{"formula": "Sc5MgAg3", "sg": "P63/mcm", "xc": "r2SCAN meta-GGA", "plasma frequency [eV]": 1.95, "vF,rms [×10⁵ m/s]": 1.65, "ρλ [×10⁻¹⁶ Ω m²]": 23.8, "min. plasma freq. [eV]": 1.76, "largest intraband plasma frequency [eV]": 2.30, "best-axis ρλ [×10⁻¹⁶ Ω m²]": 17.0}
{"formula": "orthorhombic NiNbAs", "sg": "#62", "xc": "r2SCAN meta-GGA", "plasma frequency [eV]": 2.10, "vF,rms [×10⁵ m/s]": 4.20, "ρλ [×10⁻¹⁶ Ω m²]": 48.1, "min. plasma freq. [eV]": 1.96, "largest intraband plasma frequency [eV]": 2.16, "best-axis ρλ [×10⁻¹⁶ Ω m²]": 45.9}
{"formula": "cubic Ga12FeSc4", "sg": "#229", "xc": "r2SCAN meta-GGA", "plasma frequency [eV]": 3.95, "vF,rms [×10⁵ m/s]": 5.63, "ρλ [×10⁻¹⁶ Ω m²]": 19.3, "current spin polarisation P [%]": -19}
{"formula": "orthorhombic CuRh6Fe5", "sg": "#65", "xc": "r2SCAN meta-GGA", "plasma frequency [eV]": 4.71, "vF,rms [×10⁵ m/s]": 8.28, "ρλ [×10⁻¹⁶ Ω m²]": 23.4, "min. plasma freq. [eV]": 4.58, "largest intraband plasma frequency [eV]": 4.84, "best-axis ρλ [×10⁻¹⁶ Ω m²]": 21.2}
{"formula": "rhombohedral Zn2CuPd4Y", "sg": "#166", "xc": "r2SCAN meta-GGA", "plasma frequency [eV]": 4.95, "vF,rms [×10⁵ m/s]": 5.94, "ρλ [×10⁻¹⁶ Ω m²]": 12.5, "min. plasma freq. [eV]": 3.84, "largest intraband plasma frequency [eV]": 5.42, "best-axis ρλ [×10⁻¹⁶ Ω m²]": 10.7}
{"formula": "hexagonal Ga5IrY3", "sg": "#189", "xc": "r2SCAN meta-GGA", "plasma frequency [eV]": 3.11, "vF,rms [×10⁵ m/s]": 4.90, "ρλ [×10⁻¹⁶ Ω m²]": 26.1, "min. plasma freq. [eV]": 2.94, "largest intraband plasma frequency [eV]": 3.19, "best-axis ρλ [×10⁻¹⁶ Ω m²]": 25.0}
{"formula": "monoclinic La2SiP4", "sg": "#11", "xc": "r2SCAN meta-GGA", "plasma frequency [eV]": 3.43, "vF,rms [×10⁵ m/s]": 8.28, "ρλ [×10⁻¹⁶ Ω m²]": 37.6, "min. plasma freq. [eV]": 0.25, "largest intraband plasma frequency [eV]": 5.92, "best-axis ρλ [×10⁻¹⁶ Ω m²]": 12.7}
{"formula": "orthorhombic Ir3Sr2As4", "sg": "#69", "xc": "r2SCAN meta-GGA", "plasma frequency [eV]": 2.16, "vF,rms [×10⁵ m/s]": 2.55, "ρλ [×10⁻¹⁶ Ω m²]": 28.3, "min. plasma freq. [eV]": 1.98, "largest intraband plasma frequency [eV]": 2.35, "best-axis ρλ [×10⁻¹⁶ Ω m²]": 25.3}
{"formula": "orthorhombic Ir2YCaGe4", "sg": "#71", "xc": "r2SCAN meta-GGA", "plasma frequency [eV]": 3.35, "vF,rms [×10⁵ m/s]": 5.17, "ρλ [×10⁻¹⁶ Ω m²]": 24.5, "min. plasma freq. [eV]": 2.38, "largest intraband plasma frequency [eV]": 4.66, "best-axis ρλ [×10⁻¹⁶ Ω m²]": 14.0}
{"formula": "hexagonal Ta4C2SbAs", "sg": "#187", "xc": "r2SCAN meta-GGA", "plasma frequency [eV]": 4.64, "vF,rms [×10⁵ m/s]": 5.23, "ρλ [×10⁻¹⁶ Ω m²]": 13.8, "min. plasma freq. [eV]": 4.60, "largest intraband plasma frequency [eV]": 4.72, "best-axis ρλ [×10⁻¹⁶ Ω m²]": 13.8}
{"formula": "monoclinic Al4Ru", "sg": "#8", "xc": "r2SCAN meta-GGA", "plasma frequency [eV]": 2.95, "vF,rms [×10⁵ m/s]": 3.96, "ρλ [×10⁻¹⁶ Ω m²]": 24.2, "min. plasma freq. [eV]": 2.69, "largest intraband plasma frequency [eV]": 3.32, "best-axis ρλ [×10⁻¹⁶ Ω m²]": 18.5}
{"formula": "tetragonal Ag2Pd4Ba", "sg": "#139", "xc": "r2SCAN meta-GGA", "plasma frequency [eV]": 3.45, "vF,rms [×10⁵ m/s]": 4.96, "ρλ [×10⁻¹⁶ Ω m²]": 21.8, "min. plasma freq. [eV]": 3.30, "largest intraband plasma frequency [eV]": 3.73, "best-axis ρλ [×10⁻¹⁶ Ω m²]": 18.5}
{"formula": "orthorhombic AuPtNb", "sg": "#63", "xc": "r2SCAN meta-GGA", "plasma frequency [eV]": 4.81, "vF,rms [×10⁵ m/s]": 4.88, "ρλ [×10⁻¹⁶ Ω m²]": 11.2, "min. plasma freq. [eV]": 2.64, "largest intraband plasma frequency [eV]": 6.74, "best-axis ρλ [×10⁻¹⁶ Ω m²]": 6.34}
{"formula": "rhombohedral Au2Mg2SrGe2", "sg": "#166", "xc": "r2SCAN meta-GGA", "plasma frequency [eV]": 4.80, "vF,rms [×10⁵ m/s]": 8.21, "ρλ [×10⁻¹⁶ Ω m²]": 18.2, "min. plasma freq. [eV]": 3.48, "largest intraband plasma frequency [eV]": 5.35, "best-axis ρλ [×10⁻¹⁶ Ω m²]": 14.8}
{"formula": "monoclinic Sn2Pt", "sg": "#14", "xc": "r2SCAN meta-GGA", "plasma frequency [eV]": 4.89, "vF,rms [×10⁵ m/s]": 6.99, "ρλ [×10⁻¹⁶ Ω m²]": 15.8, "min. plasma freq. [eV]": 3.99, "largest intraband plasma frequency [eV]": 5.67, "best-axis ρλ [×10⁻¹⁶ Ω m²]": 12.5}
{"formula": "orthorhombic Ga5Au7Y", "sg": "#44", "xc": "r2SCAN meta-GGA", "plasma frequency [eV]": 4.16, "vF,rms [×10⁵ m/s]": 7.36, "ρλ [×10⁻¹⁶ Ω m²]": 22.2, "min. plasma freq. [eV]": 3.59, "largest intraband plasma frequency [eV]": 5.09, "best-axis ρλ [×10⁻¹⁶ Ω m²]": 16.1}
{"formula": "cubic Ni5S8", "sg": "#216", "xc": "r2SCAN meta-GGA", "plasma frequency [eV]": 2.17, "vF,rms [×10⁵ m/s]": 2.69, "ρλ [×10⁻¹⁶ Ω m²]": 29.0}
{"formula": "Ni6GaSn", "sg": "P-6m2", "xc": "r2SCAN meta-GGA", "plasma frequency [eV]": 2.98, "vF,rms [×10⁵ m/s]": 2.64, "ρλ [×10⁻¹⁶ Ω m²]": 16.9, "min. plasma freq. [eV]": 2.44, "largest intraband plasma frequency [eV]": 3.83, "best-axis ρλ [×10⁻¹⁶ Ω m²]": 9.77}
{"formula": "cubic AlVTa6", "sg": "#200", "xc": "r2SCAN meta-GGA", "plasma frequency [eV]": 3.18, "vF,rms [×10⁵ m/s]": 2.67, "ρλ [×10⁻¹⁶ Ω m²]": 14.2, "current spin polarisation P [%]": -32}
{"formula": "tetragonal Al3CuPd2", "sg": "#123", "xc": "r2SCAN meta-GGA", "plasma frequency [eV]": 7.00, "vF,rms [×10⁵ m/s]": 10.1, "ρλ [×10⁻¹⁶ Ω m²]": 10.5, "min. plasma freq. [eV]": 6.06, "largest intraband plasma frequency [eV]": 7.42, "best-axis ρλ [×10⁻¹⁶ Ω m²]": 9.56}
{"formula": "hexagonal Ga2Pu", "sg": "#191", "xc": "r2SCAN meta-GGA", "plasma frequency [eV]": 4.29, "vF,rms [×10⁵ m/s]": 4.48, "ρλ [×10⁻¹⁶ Ω m²]": 17.4, "min. plasma freq. [eV]": 3.73, "largest intraband plasma frequency [eV]": 5.24, "best-axis ρλ [×10⁻¹⁶ Ω m²]": 11.6}
{"formula": "hexagonal PdEuP", "sg": "#194", "xc": "r2SCAN meta-GGA", "plasma frequency [eV]": 3.73, "vF,rms [×10⁵ m/s]": 2.85, "ρλ [×10⁻¹⁶ Ω m²]": 14.7, "min. plasma freq. [eV]": 1.51, "largest intraband plasma frequency [eV]": 4.44, "best-axis ρλ [×10⁻¹⁶ Ω m²]": 11.3}
{"formula": "cubic InAuNi4", "sg": "#216", "xc": "r2SCAN meta-GGA", "plasma frequency [eV]": 5.24, "vF,rms [×10⁵ m/s]": 4.21, "ρλ [×10⁻¹⁶ Ω m²]": 8.55, "current spin polarisation P [%]": 32}
{"formula": "orthorhombic CrWV", "sg": "#63", "xc": "r2SCAN meta-GGA", "plasma frequency [eV]": 5.81, "vF,rms [×10⁵ m/s]": 6.35, "ρλ [×10⁻¹⁶ Ω m²]": 9.79, "min. plasma freq. [eV]": 5.15, "largest intraband plasma frequency [eV]": 6.13, "best-axis ρλ [×10⁻¹⁶ Ω m²]": 8.76}
{"formula": "orthorhombic CuFe3", "sg": "#65", "xc": "r2SCAN meta-GGA", "plasma frequency [eV]": 6.47, "vF,rms [×10⁵ m/s]": 6.42, "ρλ [×10⁻¹⁶ Ω m²]": 9.29, "min. plasma freq. [eV]": 5.77, "largest intraband plasma frequency [eV]": 6.93, "best-axis ρλ [×10⁻¹⁶ Ω m²]": 7.19}
{"formula": "tetragonal CeLiSbO", "sg": "#129", "xc": "r2SCAN meta-GGA", "plasma frequency [eV]": 2.38, "vF,rms [×10⁵ m/s]": 2.64, "ρλ [×10⁻¹⁶ Ω m²]": 28.6, "min. plasma freq. [eV]": 0.56, "largest intraband plasma frequency [eV]": 2.88, "best-axis ρλ [×10⁻¹⁶ Ω m²]": 19.5}
{"formula": "orthorhombic Al5Ir6Sc", "sg": "#71", "xc": "r2SCAN meta-GGA", "plasma frequency [eV]": 3.38, "vF,rms [×10⁵ m/s]": 6.24, "ρλ [×10⁻¹⁶ Ω m²]": 30.7, "min. plasma freq. [eV]": 3.23, "largest intraband plasma frequency [eV]": 3.56, "best-axis ρλ [×10⁻¹⁶ Ω m²]": 26.1}
{"formula": "monoclinic Yb2CdB2O6", "sg": "#12", "xc": "r2SCAN meta-GGA", "plasma frequency [eV]": 1.03, "vF,rms [×10⁵ m/s]": 1.17, "ρλ [×10⁻¹⁶ Ω m²]": 132, "min. plasma freq. [eV]": 0.90, "largest intraband plasma frequency [eV]": 1.18, "best-axis ρλ [×10⁻¹⁶ Ω m²]": 115}
{"formula": "LaVFe11", "sg": "Imm2", "xc": "r2SCAN meta-GGA", "plasma frequency [eV]": 2.88, "vF,rms [×10⁵ m/s]": 2.93, "ρλ [×10⁻¹⁶ Ω m²]": 21.8, "min. plasma freq. [eV]": 2.64, "largest intraband plasma frequency [eV]": 3.14, "best-axis ρλ [×10⁻¹⁶ Ω m²]": 19.4}
{"formula": "bilayer manganite Mn2LaSr2O7", "xc": "r2SCAN+U", "plasma frequency [eV]": 2.78, "vF,rms [×10⁵ m/s]": 7.43, "ρλ [×10⁻¹⁶ Ω m²]": 49.3, "min. plasma freq. [eV]": 0.60, "largest intraband plasma frequency [eV]": 3.38, "best-axis ρλ [×10⁻¹⁶ Ω m²]": 34.1}
{"formula": "tetragonal Ru2MgY2", "sg": "#127", "xc": "r2SCAN meta-GGA", "plasma frequency [eV]": 2.63, "vF,rms [×10⁵ m/s]": 2.79, "ρλ [×10⁻¹⁶ Ω m²]": 22.9, "min. plasma freq. [eV]": 2.23, "largest intraband plasma frequency [eV]": 2.81, "best-axis ρλ [×10⁻¹⁶ Ω m²]": 19.9}
{"formula": "orthorhombic Sn8AlLa4", "sg": "#25", "xc": "r2SCAN meta-GGA", "plasma frequency [eV]": 2.74, "vF,rms [×10⁵ m/s]": 5.29, "ρλ [×10⁻¹⁶ Ω m²]": 37.8, "min. plasma freq. [eV]": 1.08, "largest intraband plasma frequency [eV]": 3.49, "best-axis ρλ [×10⁻¹⁶ Ω m²]": 23.0}